DFT results

Compound, Symmetry, Functional, Average QTAIM charge of Ba [e], Average QTAIM charge of Ca [e], Average QTAIM charge of F [e]
BaCaF5, Pmmm, r²SCAN, 1.74, 1.71, -0.69